Calculated properties

We ran rev-vdW-DF2//r²SCAN+rVV10 on GaN(0001), with three F for every four top Ga atoms, after adsorbing 1.0 HF per nm² (1.05 nm² cell) (remark: the polar slab has an unscreened field) and found that its ΔE_vac vs. the unmodified surface (referenced to the potential deep in the slab) is -0.62 eV.
We ran rev-vdW-DF2//r²SCAN+rVV10 on the (010) surface of α-MoO3 with 0.8 HCl per nm² adsorbed on the clean surface (1.29 nm² cell) (remark: the slab may be too thin) and found that its ΔE_vac vs. the unmodified surface (referenced to the potential deep in the slab) is 0.01 eV.
We ran HSE06//r²SCAN+rVV10 on m-ZrO2(001) with 7.5 bridging OH nm⁻², after F substitution of 5.6 OH nm⁻² (1.07 nm² cell) and found that its ΔE_vac vs. the unmodified surface (referenced to the potential deep in the slab) is 0.88 eV.
When AlN(0001), with OH on three in four of the top Al atoms and H2O on the rest, after adsorbing 6.0 HCl per nm² (1.00 nm² cell) is calculated with RPBE//r²SCAN+rVV10 (remark: a rebuilt layer, which a real surface needn't reach; the polar slab has an unscreened field; the starting surface has a lower form), the ΔE_vac vs. the unmodified surface (referenced to the potential deep in the slab) is 1.27 eV.
We ran rev-vdW-DF2//r²SCAN+rVV10 on fluorinated monoclinic HfO2(001) at 7.6 bridging F per square nanometre, following adsorption of 3.8 HF per square nanometre (1.05 nm² cell) (remark: the starting surface has a lower form) and found that its ΔE_vac vs. the unmodified surface (referenced to the potential deep in the slab) is 0.16 eV.
We ran HSE06//r²SCAN+rVV10 on an initially adsorbate-free β-Si3N4(0001) surface in a rearranged configuration, at an adsorbed HF loading of 2.7/nm² (1.50 nm² cell) (remark: a rebuilt layer, which a real surface needn't reach) and found that its ΔE_vac vs. the unmodified surface (referenced to the potential deep in the slab) is -0.42 eV.
We ran RPBE//r²SCAN+rVV10 on pristine p(2×2)-reconstructed Si0.5Ge0.5(100) slab with tilted dimers after H adsorption at 9.8 per nm² (1.23 nm² cell) (remark: a rebuilt layer, which a real surface needn't reach; one random arrangement of the alloy; r2SCAN+rVV10 missed its lab check on level shifts) and found that its ΔE_vac vs. the unmodified surface (referenced to the potential deep in the slab) is -0.18 eV.
We ran HSE06//r²SCAN+rVV10 on initially bare anatase TiO2(001), after replacing 7.0 O per nm² by S (1.28 nm² cell) (remark: the starting surface has a lower form) and found that its ΔE_vac vs. the unmodified surface (referenced to the potential deep in the slab) is 1.49 eV.
When the previously adsorbate-free (110) face of rutile-structure GeO2 in which 2 fluorine atoms take the place of each of 8.4 oxygen atoms per nm² (1.07 nm² cell) is calculated with RPBE//r²SCAN+rVV10 (remark: sensitive to the slab's thickness), the ΔE_vac vs. the unmodified surface (referenced to the potential deep in the slab) is 1.34 eV.
We ran RPBE//r²SCAN+rVV10 on (2×1) Si(100) with Br on every dimer atom, one each, after 5.1 nm⁻² of the Br is displaced by F (1.18 nm² cell) (remark: r2SCAN+rVV10 missed its lab check on level shifts) and found that its ΔE_vac vs. the unmodified surface (referenced to the potential deep in the slab) is 0.53 eV.
When O-adsorbed GaAs(110) (θ = 13.3 O/nm², initially adsorbate-free surface) (1.35 nm² cell) is calculated with rev-vdW-DF2//r²SCAN+rVV10 (remark: a rebuilt layer, which a real surface needn't reach; r2SCAN+rVV10 missed its lab check on level shifts), the ΔE_vac vs. the unmodified surface (referenced to the potential deep in the slab) is 0.39 eV.
We ran r²SCAN+rVV10 on initially bare MgO(100), after adsorbing 11.4 HBr per nm² (1.41 nm² cell) (remark: a rebuilt layer, which a real surface needn't reach) and found that its ΔE_vac vs. the unmodified surface (referenced to the potential deep in the slab) is 3.09 eV.
When the initially bare amorphous InGaZnO4 surface after substitution of 2 Cl for each of 7.7 O atoms per nm² (1.16 nm² cell) is calculated with RPBE//r²SCAN+rVV10 (remark: a rebuilt layer, which a real surface needn't reach; one patch of a glass that a learned potential made), the ΔE_vac vs. the unmodified surface (referenced to the potential deep in the slab) is 1.85 eV.
We ran rev-vdW-DF2//r²SCAN+rVV10 on an otherwise bare amorphous Al2O3 slab carrying 5.4 adsorbed HCl per nm² (1.11 nm² cell) (remark: a rebuilt layer, which a real surface needn't reach; one patch of a glass that a learned potential made) and found that its ΔE_vac vs. the unmodified surface (referenced to the potential deep in the slab) is 0.72 eV.
When 4H-SiC(11-20) with 3.7 Cl per nm² adsorbed onto the initially bare surface (1.07 nm² cell) is calculated with HSE06//r²SCAN+rVV10 (remark: r2SCAN+rVV10 missed its lab check on level shifts), the ΔE_vac vs. the unmodified surface (referenced to the potential deep in the slab) is 0.47 eV.
When reconstructed SiO2 (α-cristobalite) (101) with NH2, after replacing 0.6 NH2 per nm² by F (1.63 nm² cell) is calculated with HSE06//r²SCAN+rVV10 (remark: the surface is metastable, as it has a lower form), the ΔE_vac vs. the unmodified surface (referenced to the potential deep in the slab) is 0.26 eV.